Computed values

CH3C(CH3)O adsorbed on Si/Ti-terminated C54-TiSi2(131) (axes a < b < c) was studied in rev-vdW-DF2, where its zero-point energy change on adsorption equals 0.05 eV, its net Bader charge on the adsorbate equals -1.04 e, its work function change on adsorption (one adsorbate per 1.11 nm²) equals -0.07 eV and its highest harmonic wavenumber of the adsorbate equals 3011 cm-1.

Within rev-vdW-DF2, C2H4 adsorbed on Co/Si-terminated CoSi(100) is found to have a zero-point energy change on adsorption of 0.06 eV, a net Bader charge on the adsorbate of -0.19 e, a work function change on adsorption (one adsorbate per 1.17 nm²) of -0.29 eV and a highest harmonic wavenumber of the adsorbate of 3098 cm-1.

C2H6 adsorbed on Al/Co-terminated CoAl(110) was studied in rev-vdW-DF2, where its zero-point energy change on adsorption equals 0 eV, its net Bader charge on the adsorbate equals -0.04 e, its work function change on adsorption (one adsorbate per 0.91 nm²) equals -0.16 eV and its highest harmonic wavenumber of the adsorbate equals 3004 cm-1.

H₂O adsorbed on the Mo (321) facet was studied in rev-vdW-DF2, where its zero-point energy change on adsorption equals 0.07 eV, its net Bader charge on the adsorbate equals -0.04 e, its work function change on adsorption (one adsorbate per 1.11 nm²) equals -0.23 eV and its highest harmonic wavenumber of the adsorbate equals 3586 cm-1.

Within rev-vdW-DF2, MoF₃ adsorbed on the Si-terminated (101̄1) surface of hexagonal MoSi₂ (remark: the surface itself rearranges; a bond is so stretched that an adsorbate may be little more than its pieces; some starts fell apart, so it may be short-lived) is found to have a zero-point energy change on adsorption of 0.03 eV, a net Bader charge on the adsorbate of -1.50 e, a work function change on adsorption (one adsorbate per 1.07 nm²) of 0.50 eV and a highest harmonic wavenumber of the adsorbate of 599 cm-1.

Within rev-vdW-DF2, surface-bound HfBr₃ on (210)-oriented HfSi (silicon termination, axial lengths b < c < a) is found to have a zero-point energy change on adsorption of 0.02 eV, a net Bader charge on the adsorbate of -0.21 e, a work function change on adsorption (one adsorbate per 1.07 nm²) of -0.05 eV and a highest harmonic wavenumber of the adsorbate of 209 cm-1.

CpH adsorbed on Al/Ir-terminated IrAl(110) was studied in rev-vdW-DF2, where its zero-point energy change on adsorption equals 0.06 eV, its net Bader charge on the adsorbate equals -0.41 e, its work function change on adsorption (one adsorbate per 1.02 nm²) equals -0.93 eV and its highest harmonic wavenumber of the adsorbate equals 3069 cm-1.

H₂O adsorbed on RhSi(011) (MnP type, b < a < c setting) with Si termination was studied in rev-vdW-DF2, where its zero-point energy change on adsorption equals 0.08 eV, its net Bader charge on the adsorbate equals -0.04 e, its work function change on adsorption (one adsorbate per 1.58 nm²) equals -0.35 eV and its highest harmonic wavenumber of the adsorbate equals 3513 cm-1.

Within rev-vdW-DF2, adsorbed Al(C₂H₅)I₂ on Al-terminated Al₃Ti(110) is found to have a zero-point energy change on adsorption of 0 eV, a net Bader charge on the adsorbate of -1.04 e, a work function change on adsorption (one adsorbate per 1.4 nm²) of 0.31 eV and a highest harmonic wavenumber of the adsorbate of 2969 cm-1.

Within rev-vdW-DF2, SiCl₃N(C(CH₃)(NCH(CH₃)₂))(CH(CH₃)₂) on the silicon-terminated face of (111)-oriented CoSi₂ (remark: a lower, chelated state may have been missed) is found to have a zero-point energy change on adsorption of -0.01 eV, a net Bader charge on the adsorbate of -0.08 e, a work function change on adsorption (one adsorbate per 1.49 nm²) of -0.13 eV and a highest harmonic wavenumber of the adsorbate of 3064 cm-1.

Within rev-vdW-DF2, CH3F adsorbed on N/Ti-terminated TiN(100) is found to have a zero-point energy change on adsorption of 0.03 eV, a net Bader charge on the adsorbate of -0.04 e, a work function change on adsorption (one adsorbate per 1.07 nm²) of -0.46 eV and a highest harmonic wavenumber of the adsorbate of 3058 cm-1.

I* on Al-terminated γ-TiAl(110) was studied in rev-vdW-DF2, where its zero-point energy change on adsorption equals 0.01 eV, its net Bader charge on the adsorbate equals -0.71 e, its work function change on adsorption (one adsorbate per 1.37 nm²) equals 0.19 eV and its highest harmonic wavenumber of the adsorbate equals 100 cm-1.